Within DFT-PBEsol, the (010) surface of Ba2PdPH (space group P21/m) (8.8 Å film) is found to have an EA of 1.74 eV. Within MACE-MPA-0 (machine-learned potential), MoIr (space group P4/mmm) is found to have an E_form of -0.28 eV/atom.